Calculated properties

* InS, sheet: HSE06@PBE calculated band gap 2.66 eV
* cubic SrF2 (Fm-3m): GW (G0W0 from PBE) calculated band gap 9.93 eV